compound, space group, theory, shortest Pd–Ga bond length [Å], shortest Mg–Pd bond length [Å]
orthorhombic Mg-Pd-Ga compound Mg3Pd4Ga4, Immm, r2SCAN meta-GGA, 2.51, 2.73